{"formula": "NaCl-type CdSe(110) surface", "case": "4.0 Å slab", "xc": "RPBE", "calculated band gap [eV]": 1.0, "experimental value": "bulk CdSe (P63mc): band gap 1.8 eV (0 K)"}